Compound  Symmetry  Theory  Remark  Formation energy [eV per atom]
SrRhNi  Imma  PBEsol  -  -0.13
InAl2P2Sb  Imm2  rSCAN  doubtful: it includes the strain energy of another functional's geometry  -0.47